WC predicts that the (100) surface of YPd2Au8 (C2/m) (14.4 Å film) has a computed bandgap of 0.00 eV.
PBEsol gives the (0001) surface of IrZnIn2 (P63/mmc) (8.6 Å film) a computed bandgap of 0.00 eV.
HISS gives monoclinic Nb2 Ni1 S6 (C2/m) (remark: doubtful) a computed bandgap of 0.30 eV.
HSE06 predicts that a (0001) slab of hexagonal Mg1 Ni3 (P6_3/mmc) (4.1 Å film) has a computed bandgap of 0.00 eV.